{"formula": "trigonal Ge2 Sc2 Se5", "sg": "P-3m1", "xc": "DFT-LDA", "energy of formation [eV/atom]": -1.03}
{"formula": "orthorhombic K3 Rb1 Se1 Te4", "sg": "Imm2", "xc": "SCAN", "remark": "doubtful: it includes the strain energy of another functional's geometry", "energy of formation [eV/atom]": -0.70}
{"formula": "monoclinic As2 Bi1 Cl2 V1", "sg": "Pm", "xc": "r²SCAN+rVV10", "remark": "doubtful: it includes the strain energy of another functional's geometry", "energy of formation [eV/atom]": -0.54}
{"formula": "AuAg2CuIn12", "sg": "Pmm2", "xc": "GGA-PBEsol", "energy of formation [eV/atom]": 0.00}
{"formula": "rhombohedral C1 Ge4 Pb4 Sn1", "sg": "R3m", "xc": "r²SCAN", "energy of formation [eV/atom]": 0.51}
{"formula": "CSi3", "sg": "Pm", "xc": "r²SCAN", "remark": "doubtful: it includes the strain energy of another functional's geometry", "energy of formation [eV/atom]": 0.29}
{"formula": "tetragonal Cu1 O1 Rb1", "sg": "I4/mmm", "case": "started as I4/m", "xc": "MACE-MPA-0 (machine-learned potential)", "energy of formation [eV/atom]": -1.05}
{"formula": "Pb3ZnS2Te2", "sg": "P4/mmm", "xc": "GGA-PBE", "energy of formation [eV/atom]": -0.29}
{"formula": "orthorhombic As2 Mg1 O6", "sg": "Cmmm", "xc": "GGA-PBEsol", "energy of formation [eV/atom]": -1.59}
{"formula": "rhombohedral N2 Si1 Zn1", "sg": "R3m", "xc": "GGA-PBE", "remark": "doubtful: it includes the strain energy of another functional's geometry", "energy of formation [eV/atom]": -0.41}
{"formula": "trigonal Se4 Sn1 V1", "sg": "P-3m1", "xc": "DFT-LDA", "remark": "doubtful: it includes the strain energy of another functional's geometry", "energy of formation [eV/atom]": -0.42}
{"formula": "NaMo3O9", "sg": "P6/mmm", "xc": "GGA-PBEsol", "energy of formation [eV/atom]": -2.13}
{"formula": "tetragonal Mo1 O6 Re1", "sg": "P4/mmm", "xc": "r²SCAN", "energy of formation [eV/atom]": -1.89}
{"formula": "tetragonal F1 Sb1 Sr1 Zn1", "sg": "P4/nmm", "xc": "SevenNet-0+D3(BJ) (machine-learned potential)", "energy of formation [eV/atom]": -1.80}
{"formula": "tetragonal ordered K0.4Na0.6F", "sg": "I4/mmm", "xc": "GGA-PBEsol", "energy of formation [eV/atom]": -2.66}
{"formula": "trigonal B2 Ga1 P3", "sg": "P3m1", "xc": "MS2", "remark": "doubtful: it includes the strain energy of another functional's geometry", "energy of formation [eV/atom]": -0.21}
{"formula": "cubic As1 Cl1 Li6 O5", "sg": "F-43m", "xc": "rSCAN", "energy of formation [eV/atom]": -2.01}
{"formula": "trigonal Ag1 I2 K1", "sg": "P-3m1", "xc": "DFT-LDA", "energy of formation [eV/atom]": -1.12}
{"formula": "W2S3Se", "case": "sheet", "xc": "GGA-PBE", "energy of formation [eV/atom]": -0.81}
{"formula": "cubic Ge1 Ru1", "sg": "F-43m", "xc": "GGA-PBE", "energy of formation [eV/atom]": 0.54}
{"formula": "orthorhombic Ag2 Co1 Ge2 O6", "sg": "Fdd2", "xc": "PBE+U", "energy of formation [eV/atom]": -1.45}
{"formula": "rhombohedral As1 Au1 Cl1 In1", "sg": "R3m", "xc": "GGA-PBEsol", "energy of formation [eV/atom]": -0.14}
{"formula": "tetragonal Cd1 O3 Zn2", "sg": "I-4m2", "xc": "GGA-PBEsol", "energy of formation [eV/atom]": -1.31}
{"formula": "Hg2ZnTe3", "sg": "C2", "xc": "PBE+D3", "remark": "doubtful: it includes the strain energy of another functional's geometry", "energy of formation [eV/atom]": -0.17}